Computed values

According to LAK on r2SCAN geometries, an O atom (bonded to 2 In and 1 Ga; to 2 In, 1 Ga and 1 Zn without the defect; 3.52 Å from the defect) at an O vacancy (charge +2; the missing O was bonded to 1 In and 3 Zn; nearest metals In at 2.0 Å, Zn at 2.0 Å, Zn at 2.3 Å, Zn at 3.1 Å and Zn at 3.2 Å) in low-density amorphous structure of InGaZnO4 at 4.75 grams per cubic centimetre (remark: such values missed their lab check; a learned potential made the glass) has a C_Q (e²qQ/h) of ¹⁷O of 4.21 MHz.